{"compound": "As2 Ir2 Sr1", "space_group": "I4/mmm, tetragonal", "method": "r2SCAN+rVV10", "enthalpy of formation [eV/atom]": -0.68}
{"compound": "CaCoSi", "space_group": "P4/nmm", "method": "DFT (r2SCAN)", "shear modulus G [GPa]": 46, "Young's modulus of elasticity [GPa]": 112}
{"compound": "Ga3AlO6", "space_group": "Cm", "method": "DFT (r2SCAN)", "mass per unit volume [g cm⁻³]": 5.42, "energy relative to competing phases [meV per atom]": 5, "E_coh [eV/atom]": 5.30}
{"compound": "BiTe", "space_group": "P-3m1", "system": "(0001) surface", "method": "DFT (r2SCAN)", "vacuum work function [eV]": 4.60}
{"compound": "(0001) Ag1 La3 S7 Sn1 surface", "space_group": "P63, hexagonal", "method": "DFT (r2SCAN)", "surface energy per unit area [J/m^2]": 0.70}
{"compound": "(001) La2 O2 Te1 surface", "space_group": "I4/mmm, tetragonal", "method": "r2SCAN+rVV10", "surface energy per unit area [J/m^2]": 0.88}
{"compound": "Mo2B9P13", "space_group": "R3m", "method": "DFT (r2SCAN)", "shear modulus G [GPa]": 146, "Young's modulus of elasticity [GPa]": 337}
{"compound": "(311) B6 Ni20 Zn3 surface", "space_group": "Fm-3m, cubic", "system": "nonmagnetic calculation", "method": "DFT (r2SCAN)", "surface energy per unit area [J/m^2]": 2.54}
{"compound": "Hf4 N4 Sc1", "space_group": "I4/m, tetragonal", "method": "DFT (r2SCAN)", "magnetic moment per atom [μB/atom]": 0.00}
{"compound": "Au4 Cu1 In20 Li1 Na1 Rh5", "space_group": "Cm, monoclinic", "method": "DFT (r2SCAN)", "mass per unit volume [g cm⁻³]": 9.07, "energy relative to competing phases [meV per atom]": 45, "E_coh [eV/atom]": 3.32, "DOS at EF [per eV per atom]": 0.41}
{"compound": "O6 Ti1 Y3", "space_group": "Ia-3, cubic", "method": "r2SCAN+U", "remark": "the magnetic order is undecided", "magnetic moment per atom [μB/atom]": 0.10}
{"compound": "C2 Hf3 In2", "space_group": "R-3m, rhombohedral", "method": "DFT (r2SCAN)", "atomic volume [Å^3/atom]": 17.2}